Calculated properties

1. HfW₃N₂ [No. 99], neutral v(W) (site 3 of 3), periodic cell with 24 atoms: r2SCAN density of states within about 0.4 eV of the Fermi level 0.441 states/eV per atom
2. W₄PtCuAl₁₀ [No. 139], Fe(Al) (next to 8 Al and 4 W), x_Fe = 10%: BLYP density of states within about 0.4 eV of the Fermi level 0.587 states/eV per atom, spin polarisation near the Fermi level -5.86 %, net spin moment of the cell 3.497 μB, largest spin moment on one atom 2.609 μB
3. TaSn₃Se₈ [No. 164], neutral Se(Sn) (site 1 of 2), periodic cell with 36 atoms: HLE17 density of states within about 0.4 eV of the Fermi level 0.235 states/eV per atom
4. CaMnNiP₂ [No. 119], neutral v(Mn), periodic cell with 25 atoms: r2SCAN (remark: doubtful: it relaxed to a cell whose proportions differ from the given one's by over 8%) density of states within about 0.4 eV of the Fermi level 0.466 states/eV per atom
5. Nb₃In [No. 123]: LDA density of states within about 0.4 eV of the Fermi level 0.682 states/eV per atom
6. Mg2Ir2Si [P4/mbm]: revTPSS density of states within about 0.4 eV of the Fermi level 0.413 states/eV per atom
7. Ta₂CoAl₃ [No. 166]: r2SCAN+SOC density of states within about 0.4 eV of the Fermi level 0.702 states/eV per atom
8. SrPdSb [No. 194]: AM05 density of states within about 0.4 eV of the Fermi level 0.695 states/eV per atom